Computed values

C₄₄H₂₆ (P-1, triclinic) / r²SCAN+rVV10 / distance to the next valence band: 0.34 eV
CuPO₄ (C2/c, monoclinic) / r2SCAN / distance to the next valence band: 0.04 eV